ordered NiGe0.25Si0.75 (space group Pm), uniaxial strain ε = +1% along [100] / PBE / longest center-to-vertex distance in the Ge coordination polyhedron 2.750 Å / mean strain normal to the load axis -0.308 %
Hf1 Se4 Sn1 (space group C2/m), +2.4% (100) biaxial strain / PET-OMat-S+D3(BJ) (machine-learned potential) / energy relative to the unstrained structure 10.37 meV per atom / mean in-plane stress σ∥ (positive = tensile) 2.525 GPa